crystal	symmetry	functional	result
tetragonal Fe4LaSi4	I4/m	r2SCAN meta-GGA	mean Bader basin volume (La) 21.9 Å³; mean Bader basin volume (Fe) 12.2 Å³; mean Bader basin volume (Si) 16.1 Å³
MgPtSn2	Cmcm	r2SCAN meta-GGA	mean Bader basin volume (Mg) 7.6 Å³; mean Bader basin volume (Pt) 29.3 Å³; mean Bader basin volume (Sn) 24.4 Å³
tetragonal IrCoSc2	P4/mmm	r2SCAN meta-GGA	mean Bader basin volume (Sc) 10.1 Å³; mean Bader basin volume (Co) 19.7 Å³; mean Bader basin volume (Ir) 24.4 Å³
tetragonal ZnRh9Mg2	P4/mmm	r2SCAN meta-GGA	mean Bader basin volume (Mg) 4.8 Å³; mean Bader basin volume (Rh) 16.5 Å³; mean Bader basin volume (Zn) 10.2 Å³
RbCo2PdBr8	P-1	r2SCAN+U+rVV10	mean Bader basin volume (Rb) 30.3 Å³; mean Bader basin volume (Co) 13.8 Å³; mean Bader basin volume (Pd) 15.5 Å³; mean Bader basin volume (Br) 33.8 Å³
monoclinic CoMgLa3	C2/m	r2SCAN meta-GGA	mean Bader basin volume (La) 31.1 Å³; mean Bader basin volume (Mg) 34.8 Å³; mean Bader basin volume (Co) 24.1 Å³
rhombohedral Pt19Sr5	R-3m	r2SCAN meta-GGA	mean Bader basin volume (Sr) 16.8 Å³; mean Bader basin volume (Pt) 19.6 Å³
ZrPd5Pt2	Pbam	r2SCAN meta-GGA	mean Bader basin volume (Zr) 11.8 Å³; mean Bader basin volume (Pd) 15.3 Å³; mean Bader basin volume (Pt) 18.1 Å³
NaLiCO3	P-62m	r2SCAN meta-GGA	mean Bader basin volume (Na) 8.8 Å³; mean Bader basin volume (Li) 3.2 Å³; mean Bader basin volume (C) 3.2 Å³; mean Bader basin volume (O) 16.9 Å³
NaCl-type scandium monoxide	-	r2SCAN meta-GGA	mean Bader basin volume (Sc) 9.7 Å³; mean Bader basin volume (O) 12.3 Å³
hexagonal In6SrBa	P-6m2	r2SCAN meta-GGA	mean Bader basin volume (Ba) 28.9 Å³; mean Bader basin volume (Sr) 22.1 Å³; mean Bader basin volume (In) 32.5 Å³
orthorhombic Rh2Y7Te2	Imm2	r2SCAN meta-GGA	mean Bader basin volume (Y) 20.0 Å³; mean Bader basin volume (Rh) 38.9 Å³; mean Bader basin volume (Te) 39.9 Å³
hexagonal Rh12Sr2Si7	P-6	r2SCAN meta-GGA	mean Bader basin volume (Sr) 15.8 Å³; mean Bader basin volume (Rh) 17.3 Å³; mean Bader basin volume (Si) 11.1 Å³
triclinic AgS3Br	P-1	r2SCAN+rVV10	mean Bader basin volume (Ag) 21.3 Å³; mean Bader basin volume (S) 25.0 Å³; mean Bader basin volume (Br) 31.6 Å³
monoclinic BaSb2	P2_1/m	r2SCAN+rVV10	mean Bader basin volume (Ba) 28.5 Å³; mean Bader basin volume (Sb) 38.7 Å³
monoclinic ZrNa2SeS2	C2/m	r2SCAN meta-GGA	mean Bader basin volume (Na) 9.2 Å³; mean Bader basin volume (Zr) 12.9 Å³; mean Bader basin volume (Se) 36.4 Å³; mean Bader basin volume (S) 32.5 Å³
tetragonal antimony oxysulfide (Sb2OS2)	P4/nmm	r2SCAN+rVV10	mean Bader basin volume (Sb) 18.8 Å³; mean Bader basin volume (O) 11.5 Å³; mean Bader basin volume (S) 25.2 Å³
tetragonal Ir2ThSi2	P4/nmm	r2SCAN meta-GGA	mean Bader basin volume (Th) 20.1 Å³; mean Bader basin volume (Ir) 22.2 Å³; mean Bader basin volume (Si) 11.1 Å³
Y3PtGa3Si2	P-62m	r2SCAN meta-GGA	mean Bader basin volume (Y) 15.5 Å³; mean Bader basin volume (Pt) 24.9 Å³; mean Bader basin volume (Ga) 17.4 Å³; mean Bader basin volume (Si) 25.0 Å³
rhombohedral Ag3Pt8Y	R3m	r2SCAN meta-GGA	mean Bader basin volume (Y) 14.0 Å³; mean Bader basin volume (Pt) 18.2 Å³; mean Bader basin volume (Ag) 16.8 Å³
monoclinic Na4O6	Cc	r2SCAN meta-GGA	mean Bader basin volume (Na) 8.0 Å³; mean Bader basin volume (O) 14.3 Å³
orthorhombic ZnScY2	Imm2	r2SCAN meta-GGA	mean Bader basin volume (Y) 22.1 Å³; mean Bader basin volume (Sc) 21.1 Å³; mean Bader basin volume (Zn) 33.2 Å³
tetragonal RhGaCoS4	P4_122	r2SCAN meta-GGA	mean Bader basin volume (Co) 9.6 Å³; mean Bader basin volume (Ga) 14.0 Å³; mean Bader basin volume (Rh) 13.8 Å³; mean Bader basin volume (S) 20.3 Å³
P4S3I2	I-42d	r2SCAN+rVV10	mean Bader basin volume (P) 20.2 Å³; mean Bader basin volume (S) 28.0 Å³; mean Bader basin volume (I) 46.1 Å³